Simulation summary

Q: What does RPBE + harmonic transition-state theory on rescaled r²SCAN geometries and vibrations give for S migration by the interstitial mechanism in CoSi (space group P213) (remark: not checked against measurements; the small cell strains the interstitial, raising its energy; the small cell strains the saddle, raising its energy; most of the impurity would be trapped at vacancies, so a measured diffusivity would be lower)?
A: The log10 of the diffusion coefficient in m²/s at 100 °C is -12.4, the log10 of the diffusion coefficient in m²/s at 400 °C is -10.3, the log10 of the diffusion coefficient in m²/s at 800 °C is -9.4, the diffusion E<sub>a</sub> (local Arrhenius slope, 400 °C) is 0.34 eV and the log10 of the diffusion pre-exponential factor D<sub>0</sub> (m²/s) at 400 °C is -7.8.

Task: estimate the RPBE + harmonic transition-state theory on rescaled r²SCAN geometries and vibrations result for P<sub>i</sub> migration in tetragonal dititanium nitride (space group P4<sub>2</sub>/mnm) (P on the N site with that atom kicked out in the ground state, along the fastest diffusion direction, [001]) (remark: not checked against measurements; the lowest interstitial has a host atom off its site, which may take a high barrier to reach; in the undisturbed crystal it would dissolve less, bind to vacancies more strongly and perhaps move faster; one saddle of the network is mostly a move of host atoms, with an assumed prefactor; a lower path may have been missed; reaching this path from the most stable site may cost more).
Answer: log10 of the diffusion coefficient in m²/s at 100 °C -16.2, log10 of the diffusion coefficient in m²/s at 400 °C -12.5, log10 of the diffusion coefficient in m²/s at 800 °C -10.7, diffusion E<sub>a</sub> (local Arrhenius slope, 400 °C) 0.62 eV and log10 of the diffusion pre-exponential factor D<sub>0</sub> (m²/s) at 400 °C -7.8

Task: estimate the PBEsol + harmonic transition-state theory on rescaled r²SCAN geometries and vibrations result for S<sub>i</sub> migration in trigonal Al<sub>3</sub>Ni<sub>2</sub> (space group P-3m1) (S on the Ni site with that atom kicked out in the ground state, along the fastest diffusion direction, in the (001) plane) (remark: not checked against measurements; the lowest interstitial has a host atom off its site, which may take a high barrier to reach; in the undisturbed crystal it would dissolve less, bind to vacancies more strongly and perhaps move faster; one saddle of the network is mostly a move of host atoms, with an assumed prefactor; reaching this path from the most stable site may cost more).
Answer: log10 of the diffusion coefficient in m²/s at 100 °C -15.7, log10 of the diffusion coefficient in m²/s at 400 °C -11.6, log10 of the diffusion coefficient in m²/s at 800 °C -9.8, diffusion E<sub>a</sub> (local Arrhenius slope, 400 °C) 0.67 eV and log10 of the diffusion pre-exponential factor D<sub>0</sub> (m²/s) at 400 °C -6.6

Task: estimate the RPBE + harmonic transition-state theory on rescaled r²SCAN geometries and vibrations result for an excess fluorine atom in a-Ti<sub>47</sub>N<sub>33</sub>O<sub>20</sub> (averaged over the simulated samples, no tunneling contribution) (remark: not checked against measurements; a site's energy may be too low, if the glass itself settled; a most stable site has a host atom moved to another place, and a lower one may have been missed; the glass itself settled at a site, which makes this unsure; the glass itself settled at a saddle, which makes this unsure; a cell of the glass isn't fully settled; the settled glass's own saddles weren't calculated, which makes the barrier unsure; for H in metallic glasses such barriers are mostly above the measured ones; a learned potential made the glass; may be off by several orders of magnitude).
Answer: log₁₀ D (D in m²/s) at 25 °C -48.4, log₁₀ D (D in m²/s) at 100 °C -40.1 and log₁₀ D (D in m²/s) at 400 °C -25.3

Task: estimate the r²SCAN + harmonic transition-state theory result for Cl<sub>i</sub> migration in hexagonal tungsten carbide (space group P-6m2) (ground state Cl on an C site with that C atom ejected, along the fastest direction, nearly isotropic) (remark: not checked against measurements; the small cell strains the interstitial, raising its energy; the small cell strains the saddle, raising its energy; a lower path may have been missed; most of the impurity would be trapped at vacancies, so a measured diffusivity would be lower).
Answer: log10 of the diffusion coefficient in m²/s at 100 °C -72.8, log10 of the diffusion coefficient in m²/s at 400 °C -43.3, log10 of the diffusion coefficient in m²/s at 800 °C -29.7, diffusion E<sub>a</sub> (local Arrhenius slope, 400 °C) 4.90 eV and log10 of the diffusion pre-exponential factor D<sub>0</sub> (m²/s) at 400 °C -6.7

Q: What does RPBE + harmonic transition-state theory on rescaled r²SCAN geometries and vibrations give for N migration by the interstitial mechanism in TiB2 (space group P6/mmm) (in the fastest direction, along [001]) (remark: not checked against measurements; one hop wasn't confirmed by a DFT saddle, so a barrier may be higher; most of the impurity would be trapped at vacancies, so a measured diffusivity would be lower; reaching this path from the most stable site may cost more)?
A: The log10 of the diffusion coefficient in m²/s at 100 °C is -11.7, the log10 of the diffusion coefficient in m²/s at 400 °C is -9.7, the log10 of the diffusion coefficient in m²/s at 800 °C is -8.8, the diffusion E<sub>a</sub> (local Arrhenius slope, 400 °C) is 0.32 eV and the log10 of the diffusion pre-exponential factor D<sub>0</sub> (m²/s) at 400 °C is -7.4.